First-principles data

[r2SCAN] La2Y3Si4 (P2_1/c), (001)-oriented surface, La-terminated, with 2 Si beneath: E_vac − E_F = 3.25 eV
[r2SCAN] Zr5Si4 (P41212), (001) surface, ending in half a plane of Zr over Zr and Si: E_vac − E_F = 3.63 eV
[r2SCAN] La2Y2Sn2O (I4/mmm), (103)-oriented surface, Sn-terminated, with La beneath: E_vac − E_F = 3.78 eV
[r2SCAN] ScZrCo2Al (Imm2), (001) surface, ending in half a plane of Sc over Zr: E_vac − E_F = 3.36 eV
[r2SCAN] Mg2VRh5B2 (P4/mbm), (310) surface, ending in Mg over B: E_vac − E_F = 4.28 eV
[r2SCAN] Dy3InN (Pm-3m), (111)-oriented surface, terminated by a half-occupied layer of N, with Dy3In beneath: E_vac − E_F = 3.93 eV
[r2SCAN] Ca2Pt2Cd (Immm), (101) surface, ending in Ca over 2 Pt: E_vac − E_F = 2.39 eV
[r2SCAN] Ti2Ni2Ir2ZnAl (P-4m2), (001) surface, ending in TiZn over NiIr: E_vac − E_F = 3.99 eV